Calculated properties

[DFT (PBEsol)] α-cristobalite SiO2(101) with 4.9 single silanols per nm², band of the Si-O stretch of OH bonded to Si (one mode per cell) at the reacting site after the step O-SiMe3* + MgCp2 → O-Mg(C5H5)* + Si(C5H5)Me3 (earlier: SiMe3(NMe2) binds at O-H and loses NMe2 as HNMe2), 1.6 nm² cell (remark: not checked against measurements; the product may have lower forms): infrared intensity (per cell, field normal to the surface) = 42 km/mol